Simulation summary

formula & symmetry & system & method & result \\
\hline
ordered Mg$_{0.5}$Zn$_{0.5}$GeAs$_2$ & Pc & - & a photodiode's simulation (drift-diffusion, with HSE06's gap and AMSET on r2SCAN's bands) & photodetector bandwidth 21.16 GHz; η × f$_{3dB}$ 21.16 GHz; saturation current density J$_{sat}$ 2044.3 A/cm²; photodiode quantum efficiency (QE) at 670 nm 100 % \\
SrLaGaSnO$_6$ & Pc & wavelength: 193, thickness: 2000, diameter: 50, bias: 3, gap: HSE06, bands: semilocal & a photodiode's simulation (drift-diffusion, with HSE06's gap and AMSET on r2SCAN's bands) & photodetector bandwidth 4.68 GHz; photodiode quantum efficiency (QE) at 193 nm 100 %; η × f$_{3dB}$ 4.68 GHz; saturation current density J$_{sat}$ 588.5 A/cm² \\